First-principles data

We ran r2SCAN+U on VTiY2O6 [No. 14] and found that its maximum phonon frequency is 660 cm-1, its average phonon frequency ⟨ω⟩ is 345 cm-1, its Debye temperature θ_D from the average phonon frequency is 663 K, its max. phononic bandgap width is 21 cm-1, its zero-point energy correction is 64.3 meV/atom and its constant-volume specific heat (Cv, 298 K) is 0.522 kJ/(kg K). We ran r²SCAN on GaAuHf [No. 216] and found that its maximum phonon frequency is 194 cm-1, its zone-center wavenumber ν_LO of the highest longitudinal mode is 184 cm-1, its average phonon frequency ⟨ω⟩ is 137 cm-1, its Debye temperature θ_D from the average phonon frequency is 263 K, its max. phononic bandgap width is 12 cm-1 and its zero-point energy correction is 25.5 meV/atom. We ran r²SCAN on K3BiO3 [I-43m] and found that its maximum phonon frequency is 592 cm-1, its average phonon frequency ⟨ω⟩ is 212 cm-1, its Debye temperature θ_D from the average phonon frequency is 408 K, its max. phononic bandgap width is 146 cm-1, its zero-point energy correction is 39.5 meV/atom and its constant-volume specific heat (Cv, 298 K) is 0.416 kJ/(kg K). When B2 InRh is calculated with r²SCAN, the maximum phonon frequency is 208 cm-1, the average phonon frequency ⟨ω⟩ is 137 cm-1, the Debye temperature θ_D from the average phonon frequency is 263 K, the max. phononic bandgap width is 0 cm-1, the zero-point energy correction is 25.5 meV/atom and the constant-volume specific heat (Cv, 298 K) is 0.220 kJ/(kg K). We ran r²SCAN on CuCl [No. 205] and found that its maximum phonon frequency is 260 cm-1, its average phonon frequency ⟨ω⟩ is 144 cm-1, its Debye temperature θ_D from the average phonon frequency is 276 K, its max. phononic bandgap width is 29 cm-1, its zero-point energy correction is 26.8 meV/atom and its constant-volume specific heat (Cv, 298 K) is 0.480 kJ/(kg K). In the lab, CuCl (sphalerite, F-43m) shows a Debye temperature of 240 K (300 K). We ran r2SCAN+rVV10 on Ge2P2S6 [No. 7] and found that its maximum phonon frequency is 618 cm-1, its zone-center wavenumber ν_LO of the highest longitudinal mode is 618 cm-1, its average phonon frequency ⟨ω⟩ is 249 cm-1, its Debye temperature θ_D from the average phonon frequency is 477 K, its max. phononic bandgap width is 94 cm-1 and its zero-point energy correction is 46.3 meV/atom. We ran r2SCAN+rVV10 on InSbS4 [P2/m] and found that its maximum phonon frequency is 358 cm-1, its zone-center wavenumber ν_LO of the highest longitudinal mode is 353 cm-1, its average phonon frequency ⟨ω⟩ is 206 cm-1, its Debye temperature θ_D from the average phonon frequency is 396 K, its max. phononic bandgap width is 0 cm-1 and its zero-point energy correction is 38.4 meV/atom. When CaNb4O11 [P6322] is calculated with r²SCAN, the maximum phonon frequency is 889 cm-1, the average phonon frequency ⟨ω⟩ is 367 cm-1, the Debye temperature θ_D from the average phonon frequency is 704 K, the max. phononic bandgap width is 60 cm-1, the zero-point energy correction is 68.2 meV/atom and the constant-volume specific heat (Cv, 298 K) is 0.514 kJ/(kg K). We ran r²SCAN on Sc4Ge2O [No. 139] and found that its maximum phonon frequency is 582 cm-1, its average phonon frequency ⟨ω⟩ is 210 cm-1, its Debye temperature θ_D from the average phonon frequency is 403 K, its max. phononic bandgap width is 113 cm-1, its zero-point energy correction is 39.0 meV/atom and its constant-volume specific heat (Cv, 298 K) is 0.461 kJ/(kg K). We ran r²SCAN on Fe2Si [No. 164] and found that its maximum phonon frequency is 400 cm-1, its average phonon frequency ⟨ω⟩ is 280 cm-1, its Debye temperature θ_D from the average phonon frequency is 537 K, its max. phononic bandgap width is 0 cm-1, its zero-point energy correction is 52.1 meV/atom and its constant-volume specific heat (Cv, 298 K) is 0.457 kJ/(kg K). When BaCo2(AsO4)2 [R-3] is calculated with r2SCAN+U, the maximum phonon frequency is 907 cm-1, the average phonon frequency ⟨ω⟩ is 367 cm-1, the Debye temperature θ_D from the average phonon frequency is 705 K, the max. phononic bandgap width is 244 cm-1, the zero-point energy correction is 68.3 meV/atom and the constant-volume specific heat (Cv, 298 K) is 0.458 kJ/(kg K). We ran r²SCAN on ZnLa2O4 [No. 62] and found that its maximum phonon frequency is 673 cm-1, its zone-center wavenumber ν_LO of the highest longitudinal mode is 673 cm-1, its average phonon frequency ⟨ω⟩ is 271 cm-1, its Debye temperature θ_D from the average phonon frequency is 520 K, its max. phononic bandgap width is 22 cm-1 and its zero-point energy correction is 50.4 meV/atom.